Crystal & System & Functional & no. of gauche bonds in tails [per cell] & Mean count of surface attachment bonds [per molecule] & Average adsorbate–substrate bond length d(Si–O) [angstrom] \\
\hline
α-Al2O3(0001) (hydroxylated, 15.3 μ-OH/nm²) & ordered monolayer of the aminosilane C15H35NOSi (O-H* + R-SiMe2(NMe2) → O-SiMe2R* + HNMe2, R = 11-hydroxyundecyl), 2.04 molecules per nm², 2 per cell & rev-vdW-DF2 & 2 & 1 & 1.67 \\